First-principles data

Sr6Li2SbAsO12 (R-3), under biaxial strain of -1.6% in the (11-20) plane by r²SCAN+SOC (remark: doubtful) -> direction-averaged hole mass mh (harmonic mean) 2.013 mₑ
SnZn2GeO6 (R3), under biaxial strain of -0.75% in the (10-10) plane by GGA-PBEsol (remark: doubtful) -> direction-averaged hole mass mh (harmonic mean) 2.729 mₑ
pyrite ferrous disulfide (Pa-3) by r²SCAN (remark: doubtful) -> direction-averaged hole mass mh (harmonic mean) 2.151 mₑ
AlB2N3 (Fmm2) by GGA-PBE (remark: doubtful) -> direction-averaged hole mass mh (harmonic mean) 1.019 mₑ
HfSn3O8 (hafnium tin oxide) (C222), in the HfTi3O8 lattice by mBJ -> direction-averaged hole mass mh (harmonic mean) 2.507 mₑ
Zr3GeO8 (Amm2), in the Zr3HfO8 lattice by GGA-PBE (remark: doubtful) -> direction-averaged hole mass mh (harmonic mean) 2.586 mₑ
HfTiO4 (hafnium titanate) (R-3m) by LAK -> direction-averaged hole mass mh (harmonic mean) 0.663 mₑ
GeSi2O6 (C222) by GGA-PBE (remark: doubtful) -> direction-averaged hole mass mh (harmonic mean) 3.040 mₑ
Li2TaNbO6 (lithium tantalum niobium oxide) (R-3), under biaxial strain of +1% in the (0001) plane by mBJ -> direction-averaged hole mass mh (harmonic mean) 2.432 mₑ
SrSnO3 (strontium tin oxide) (Imma) by LAK (remark: doubtful) -> direction-averaged hole mass mh (harmonic mean) 1.717 mₑ
Be3Zn3S4Se2 (Cm), +0.5% uniaxial strain along [001] by GLLB-SC -> direction-averaged hole mass mh (harmonic mean) 0.460 mₑ
Pb2ZrTiO6 (P4mm) by PBE+U -> direction-averaged hole mass mh (harmonic mean) 0.564 mₑ